Computed values

At the SCAN+rVV10 level, the (10-10) surface of Ca3ZnAl3Sn2 (P-62m) (6.3 Å film) shows a work function of 3.52 eV.
At the r2SCAN level, the IrCo$_4$Al$_5$ (110) surface (P4/mmm, No. 123) (6.1 Å thick film) shows a work function of 4.92 eV.
At the rev-vdW-DF2 level, a two-dimensional (2D) nanosheet of InSbTe$_3$ (P2/m, No. 10) (1 layer thick) (remark: doubtful) shows a work function of 5.35 eV.
According to PBEsol, the rutile-type ruthenium oxide (100) surface (8.9 Å thick film) has a work function of 5.66 eV. Experiment gives RuO2 (P42/mnm) a work function of 4.9 eV.
According to vdW-DF3-opt2, P substituting for S (4-fold site) in a sheet of HRhS2 (1 in 16) (remark: doubtful) has a work function of 5.58 eV.
At the v2-sregTM level, the Co$_2$ZnGe (110) surface (P4/mmm, No. 123) (6.0 Å thick film) shows a work function of 4.81 eV.
According to BLYP, the (010) surface of Pd2Sn (Pnma) (6.5 Å film) has a work function of 4.09 eV.
According to r2SCAN+SOC, the (101) surface of Ag3Cu2 (P4/mmm) (11.1 Å film) has a work function of 4.24 eV.
According to SOGGA, the RhPtCu$_2$ (11-20) surface (R3m, No. 160) (5.3 Å thick film) has a work function of 4.84 eV.
According to vdW-DF3-opt2, the (10-10) surface of Cu5Si (P-62m) (15.2 Å film) has a work function of 4.79 eV.
At the r2SCAN level, a slab model of the (010) surface of AgIn$_5$ (roughly 13 angstroms thick) shows a work function of 4.23 eV.
At the PBEsol level, the VTi$_3$C$_3$N (11-20) surface (R3m, No. 160) (7.5 Å thick film) shows a work function of 3.92 eV.
At the vdW-DF-cx level, the Ba$_3$Pd$_2$Ga$_2$ (010) surface (Immm, No. 71) (9.8 Å thick film) shows a work function of 1.32 eV.
At the PBEsol level, the Ag$_4$Cu (110) surface (P4/mmm, No. 123) (8.1 Å thick film) shows a work function of 4.42 eV.
According to r2SCAN, the Y$_2$Pt$_2$Bi (100) surface (P4/mbm, No. 127) (7.9 Å thick film) has a work function of 3.43 eV.
At the r2SCAN+SOC level, the TiV$_5$W$_6$ (001) surface (Immm, No. 71) (19.5 Å thick film) shows a work function of 4.94 eV.